Simulation summary

Ag₂HgGeSSe₃ (010) surface in Cm, No. 8, 8.3 Å film by r2SCAN+SOC (remark: doubtful: it includes the strain energy of another functional's geometry) => specific surface energy 0.3 J m⁻²
CaVO₃, (100) thin film, about 8 Å thick, with S for the outermost O by HSE06 (remark: doubtful) => electronic density of states near the Fermi level (within about 0.2 eV) 0.081 states/eV per atom, spin polarization near the Fermi level 100 %
TiVO₄ in Pnc2, No. 30, neutral vanadium vacancy, 24-atom cell by HSE06 => electronic density of states near the Fermi level (within about 0.4 eV) 0.002 states/eV per atom, cell spin magnetic moment 1 Bohr magnetons, maximum atom-resolved spin moment 0.469 Bohr magnetons
Hf3RhS6 in R-3 by HSE03 => calculated Eg 0.0 eV
MgSn₃O₄ in C2/m, No. 12, two-dimensional structure, 2 layers by rev-vdW-DF2 => electron affinity (EA) 3.2 eV
TaMoAs₄ in P2/m, No. 10 by mBEEF => electronic density of states near the Fermi level (within about 0.4 eV) 0.331 states/eV per atom
Sc₄CoSb in C2/c, No. 15 by PET-OMat-S+D3(BJ) (machine-learned potential) (remark: without LO-TO splitting) => top zone-centre optical mode 270 cm-1
RbSrCl₃ in Pnma, No. 62 by r2SCAN+SOC => calculated Eg 6.0 eV
MgCd₃Zn₂Se₆ in Cm, No. 8 by PBEsol => calculated Eg 0.9 eV
Hf3Si2 in P4/mbm, In substituting for Si, 1 in 12 by SevenNet-0 (machine-learned potential) => substitution energy 2.2 eV
CaZn2GaAl in I-4m2, (100) surface, 8.1 Å film by HSE06 (remark: doubtful) => workfunction 3.9 eV
beta-Na₂ThF₆ by HSE06 => calculated widest gap in the density of states around EF 9.023 eV, calculated HOMO-LUMO energy gap ΔEHL 9.023 eV
cadmium selenide in P4₂/mnm, No. 136 by GAM => bulk modulus 35 GPa; vs experiment: CdSe (P63mc): bulk modulus 53 GPa
zinc selenide (112̄0) surface in R3m, No. 160, 10.0 Å film by HISS (remark: doubtful: it includes the strain energy of another functional's geometry) => specific surface energy 0.4 J m⁻²; vs experiment: ZnSe (F-43m): surface energy 0.6 J/m² ((110) face, fracture energy, fracture experiments)
Ca₂PtO₄ (100) surface in Pbam, No. 55, 14.3 Å film by MACE-MPA-0+D3(BJ) (machine-learned potential) => specific surface energy 2.0 J m⁻²
SnSbAs₂ in R3m, No. 160, bismuth substitutional on tin, 1 in 7 by HSE06 => electronic density of states near the Fermi level (within about 0.4 eV) 0.339 states/eV per atom